Calculated properties

1. ZnSnSbAs (I212121), at 600 K: r2SCAN+rVV10 frequency at 50% cumulative lattice thermal conductivity for 100 nm grains 46 1/cm, frequency at 90% cumulative lattice thermal conductivity for 100 nm grains 100 1/cm